Computed values

Compound & Case & Functional & Remark & net Rh gain per ALD cycle at a substrate temperature of 400 °C [atoms/nm²] \\
\hline
thermal ALD of Rh on Rh(111) from Rh(EtCp)(CO)2, then HCOOH & doses: 10 Pa for 2 s then 100 Pa for 10 s, with 5 s purges & a mean-field microkinetic model on rev-vdW-DF2 (worse than guessing on published processes) & this model missed its lab check; the model has no sink for the precursor's carbon, so any that stays limits growth; self-limited growth, with solid C favoured & 0.39 \\